Computed values

Ruddlesden-Popper Rb3Cd2Cl7 by DFT (PBEsol) => bulk modulus 25 GPa